DFT results

With RPBE on rescaled r2SCAN geometries, we obtain for a free-standing 1.13 nm thick (110) film of MoSi2 (I4/mmm) (5 atomic layers, with 5.6 F atoms/nm² adsorbed in an ordered layer on the top face, 300 K, current along [1-10]) (remark: not checked against measurements) a Sharvin conductance per unit width of 3.75 G₀/nm, a ballistic electrical conductance divided by cross-section area of 0.254 ×10¹⁵ S/m², a ballistic conductance per area normalized to the bulk value of 2.20, a conductivity normalised by its bulk value at the same constant τ of 1.42 and a ballistic conductance ratio G/G_clean (same crystallographic direction) of 0.662. Calculations on a free-standing (110) slab, 0.42 nm thick, of IrAl (Pm3̄m, cubic) (at 300 K, for charge transport in the [001] direction in a slab of 2 atomic planes) with PBEsol on rescaled r2SCAN geometries (remark: not checked against measurements) yield a ballistic conductance per width G/W at -0.2 eV relative to the Fermi level of 6.42 G₀/nm, a ballistic conductance per width G/W at -0.1 eV relative to the Fermi level of 6.19 G₀/nm, a ballistic conductance per width G/W at +0.1 eV relative to the Fermi level of 5.44 G₀/nm and a ballistic conductance per width G/W at +0.2 eV relative to the Fermi level of 5.30 G₀/nm. With PBEsol on rescaled r2SCAN geometries, we obtain for a free-standing (100) slab, 0.41 nm thick, of Au (Fm3̄m, cubic) (at 300 K, for charge transport in the [011] direction in a slab of 2 atomic planes) (remark: not checked against measurements) a ballistic conductance per width G/W at -0.2 eV relative to the Fermi level of 5.14 G₀/nm, a ballistic conductance per width G/W at -0.1 eV relative to the Fermi level of 5.26 G₀/nm, a ballistic conductance per width G/W at +0.1 eV relative to the Fermi level of 5.46 G₀/nm and a ballistic conductance per width G/W at +0.2 eV relative to the Fermi level of 5.57 G₀/nm. With RPBE on rescaled r2SCAN geometries, we obtain for a free-standing 1.15 nm thick (111) film of Al (Fm-3m) (5 atomic layers, with 7.3 H atoms/nm² adsorbed in an ordered layer on the top face, 300 K, current along [1-21]) (remark: not checked against measurements) a Sharvin conductance per unit width of 15.5 G₀/nm, a ballistic electrical conductance divided by cross-section area of 1.03 ×10¹⁵ S/m², a ballistic conductance per area normalized to the bulk value of 0.692, a conductivity normalised by its bulk value at the same constant τ of 0.444 and a ballistic conductance ratio G/G_clean (same crystallographic direction) of 0.746. Calculations on a free-standing 1.17 nm thick (10-10) film of Ru (P63/mmc) (10 atomic layers, both faces Ru-terminated and cut 0.78 Å above the next layer, with 8.7 N atoms/nm² adsorbed in an ordered layer on the top face, 300 K, current along [0001]) with RPBE on rescaled r2SCAN geometries (remark: not checked against measurements; functionals differ widely on its moments) yield a ballistic conductance per width G/W at -0.2 eV relative to the Fermi level of 11.2 G₀/nm, a ballistic conductance per width G/W at -0.1 eV relative to the Fermi level of 11.8 G₀/nm, a ballistic conductance per width G/W at +0.1 eV relative to the Fermi level of 13.7 G₀/nm and a ballistic conductance per width G/W at +0.2 eV relative to the Fermi level of 13.6 G₀/nm. Calculations on a free-standing (110) slab, 1.14 nm thick, of WSi₂ (I4/mmm, tetragonal) (at 300 K, for charge transport in the [11̄0] direction in a slab of 5 atomic planes) with RPBE on rescaled r2SCAN geometries (remark: not checked against measurements) yield a ballistic conductance per width G/W at -0.2 eV relative to the Fermi level of 8.02 G₀/nm, a ballistic conductance per width G/W at -0.1 eV relative to the Fermi level of 7.52 G₀/nm, a ballistic conductance per width G/W at +0.1 eV relative to the Fermi level of 7.66 G₀/nm and a ballistic conductance per width G/W at +0.2 eV relative to the Fermi level of 7.74 G₀/nm. With RPBE on rescaled r2SCAN geometries, we obtain for a free-standing (111) slab, 1.81 nm thick, of RuAl (Pm3̄m, cubic) (21 atomic layers, Al-terminated on both sides, T = 300 K, transport along [101̄]) (remark: not checked against measurements) a Sharvin conductance per unit width of 18.8 G₀/nm, a ballistic electrical conductance divided by cross-section area of 0.797 ×10¹⁵ S/m², a ballistic conductance per area normalized to the bulk value of 0.601 and a conductivity normalised by its bulk value at the same constant τ of 0.347. Calculations on a free-standing (111) slab, 4.97 nm thick, of NiSi₂ (Fm3̄m, cubic) (atomic layers: 48, termination: Si on Ni (both faces), unrelaxed first interlayer spacing: 0.78 Å, temperature: 300 K, current direction: [101̄]) with PBEsol on rescaled r2SCAN geometries (remark: not checked against measurements) yield a Sharvin conductance per unit width of 32.0 G₀/nm, a ballistic electrical conductance divided by cross-section area of 0.497 ×10¹⁵ S/m², a ballistic conductance per area normalized to the bulk value of 0.852 and a conductivity normalised by its bulk value at the same constant τ of 0.657. With RPBE on rescaled r2SCAN geometries, we obtain for a free-standing (100) slab, 0.52 nm thick, of NbAs (I4₁md, tetragonal) (at 300 K, for charge transport in the [010] direction in a slab of 3 atomic planes) (remark: not checked against measurements; very sensitive to the Fermi level) a Sharvin conductance per unit width of 2.20 G₀/nm, a ballistic electrical conductance divided by cross-section area of 0.324 ×10¹⁵ S/m², a ballistic conductance per area normalized to the bulk value of 6.07, a conductivity normalised by its bulk value at the same constant τ of 2.67 and a majority-spin fraction of the ballistic conductance of 45 %. With DFT (r2SCAN), we obtain for a free-standing (110) slab, 0.51 nm thick, of Cu (Fm3̄m, cubic) (at 300 K, for charge transport in the [001] direction in a slab of 4 atomic planes) (remark: not checked against measurements) a Sharvin conductance per unit width of 7.52 G₀/nm, a ballistic electrical conductance divided by cross-section area of 1.15 ×10¹⁵ S/m², a ballistic conductance per area normalized to the bulk value of 1.04 and a conductivity normalised by its bulk value at the same constant τ of 0.909. With RPBE on rescaled r2SCAN geometries, we obtain for a free-standing (001) slab, 0.6 nm thick, of PtSi (Pnma, orthorhombic) (atomic layers: 8, termination: Si on Pt (both faces), unrelaxed first interlayer spacing: 0.66 Å, temperature: 300 K, current direction: [100]) (remark: not checked against measurements) a ballistic conductance per width G/W at -0.2 eV relative to the Fermi level of 3.80 G₀/nm, a ballistic conductance per width G/W at -0.1 eV relative to the Fermi level of 3.45 G₀/nm, a ballistic conductance per width G/W at +0.1 eV relative to the Fermi level of 3.64 G₀/nm and a ballistic conductance per width G/W at +0.2 eV relative to the Fermi level of 3.47 G₀/nm. Calculations on a free-standing (101̄0) slab, 0.71 nm thick, of Os (P6₃/mmc, hexagonal) (6 atomic layers, both surfaces Os-terminated and cleaved 0.79 Å above the next layer, T = 300 K, transport along [0001]) with PBEsol on rescaled r2SCAN geometries (remark: not checked against measurements; functionals differ widely on its moments) yield a ballistic conductance per width G/W at -0.2 eV relative to the Fermi level of 11.0 G₀/nm, a ballistic conductance per width G/W at -0.1 eV relative to the Fermi level of 12.4 G₀/nm, a ballistic conductance per width G/W at +0.1 eV relative to the Fermi level of 11.7 G₀/nm and a ballistic conductance per width G/W at +0.2 eV relative to the Fermi level of 10.7 G₀/nm. Calculations on a free-standing (100) slab, 1.29 nm thick, of NiAl (Pm3̄m, cubic) (9 atomic layers, Al-terminated on both sides, ordered Cl adlayer of 6.1 atoms/nm² on the top surface, T = 300 K, transport along [011]) with PBEsol on rescaled r2SCAN geometries (remark: not checked against measurements) yield a ballistic conductance per width G/W at -0.2 eV relative to the Fermi level of 15.8 G₀/nm, a ballistic conductance per width G/W at -0.1 eV relative to the Fermi level of 14.7 G₀/nm, a ballistic conductance per width G/W at +0.1 eV relative to the Fermi level of 16.0 G₀/nm and a ballistic conductance per width G/W at +0.2 eV relative to the Fermi level of 15.2 G₀/nm. Calculations on a free-standing 1.3 nm thick (100) film of TiSi (Pnma) (16 atomic layers, both faces Ti-terminated and cut 0.86 Å above the next Si layer, 300 K, current along [001]) with RPBE on rescaled r2SCAN geometries (remark: not checked against measurements; very sensitive to the Fermi level) yield a ballistic conductance per width G/W at -0.2 eV relative to the Fermi level of 5.61 G₀/nm, a ballistic conductance per width G/W at -0.1 eV relative to the Fermi level of 5.45 G₀/nm, a ballistic conductance per width G/W at +0.1 eV relative to the Fermi level of 4.72 G₀/nm and a ballistic conductance per width G/W at +0.2 eV relative to the Fermi level of 6.36 G₀/nm. Calculations on a free-standing (100) slab, 1.84 nm thick, of CoAl (Pm3̄m, cubic) (13 atomic layers, Al-terminated on both sides, T = 300 K, transport along [010]) with DFT (PBEsol) (remark: not checked against measurements) yield a Sharvin conductance per unit width of 13.6 G₀/nm, a ballistic electrical conductance divided by cross-section area of 0.576 ×10¹⁵ S/m², a ballistic conductance per area normalized to the bulk value of 1.18, a conductivity normalised by its bulk value at the same constant τ of 1.12 and a majority-spin fraction of the ballistic conductance of 66 %. With PBEsol on rescaled r2SCAN geometries, we obtain for a free-standing (100) slab, 2.98 nm thick, of Ta (Im3̄m, cubic) (at 300 K, for charge transport in the [011] direction in a slab of 18 atomic planes) (remark: not checked against measurements) a Sharvin conductance per unit width of 49.7 G₀/nm, a ballistic electrical conductance divided by cross-section area of 1.30 ×10¹⁵ S/m², a ballistic conductance per area normalized to the bulk value of 0.728 and a conductivity normalised by its bulk value at the same constant τ of 0.646.